First-principles data

Within r2SCAN on HSE06 geometries, a W–S defect pair (W(Hf)–S(O)) in monoclinic hafnium oxide (P21/c) (charge +1, spin 1/2, on the O site with 4 Hf at a mean 2.20 Å, about C1 symmetry, nucleus: Hf with 7 O at 2.05 to 2.24 Å, 3.42 Å from the atom with the most spin) (remark: hardly checked against measurements for such a metal; the isotropic part lacks core polarization) is found to have an isotropic ¹⁷⁷Hf hyperfine coupling a of 24.1 MHz and an axial ¹⁷⁷Hf hyperfine coupling b (A∥ = a + 2b) of 0.85 MHz.